Computed values

Si_C near the 4H-SiC(1-100)/SiO2 interface, on the 4H-SiC side, 5.6 Å from interface 1, site with 4 Si nearest neighbors by HSE06 (remark: one site in one model; this method missed its lab check) → optical transition level for charge +1 → 0 above EV of 4H-SiC 0.82 eV, structural relaxation energy after vertical charging, q = +1 to q = 0 0.40 eV, optical transition level for charge 0 → +1 above EV of 4H-SiC 0.10 eV, structural relaxation energy after vertical charging, q = 0 to q = +1 0.32 eV, configuration coordinate displacement ΔQ for the +1/0 transition 1.2 amu^½ Å